Ga dangling bond (backed by two As and one O) with Mg in place of the Ga near the interface of Al2O3 on cation-terminated In0.5Ga0.5As(001), 0.4 Å into the In0.5Ga0.5As from interface 1, the upper cation-terminated (001) face of In0.5Ga0.5As against Al2O3; DFT-HSE06 (remark: one site in one model; shallow levels aren't counted); stable charge state q for E_F anywhere in the In0.5Ga0.5As band gap: 0.00 e